Calculated properties

## ZrN (space group #194), (10-10) slab, 8.2 Å film
DFT (PBEsol) results
vacuum work function: 3.97 eV
measured: ZrN (Fm-3m): work function = 3.9 eV

## RuHfSr2O6 (space group #87), (100) slab, 11.2 Å film
PW91 results
vacuum work function: 4.05 eV